First-principles data

LAK predicts that a V_O defect in the Mo(110)–m-HfO2(010)–Mo(110) sandwich (9.1 Å from the electrode's outer plane at interface 2, in the monoclinic HfO2, at a site bonded to 4 Hf, 9.4×10¹³ per cm²) (remark: one site in one model) has a charge state adopted at the electrode's Fermi energy of 0.00 e and a Bader electrons gained by the electrode from the defect of 0.01.
HSE predicts that Al substituting for Hf in a TiN(001)/monoclinic HfO2(010)/TiN(001) stack carrying 7.5 extra O atoms per nm² (8.5 Å from the electrode's outer plane at interface 1, in the monoclinic HfO2, at a site bonded to 7 O, 9.4×10¹³ per cm²) (remark: one site in one model) has a charge state adopted at the electrode's Fermi energy of -1 e, a Bader electrons gained by the electrode from the defect of -0.39, a d(Al–O), shortest bond of the Al atom of 1.870 Å and a Q_Bader(Al) of 2.59 e.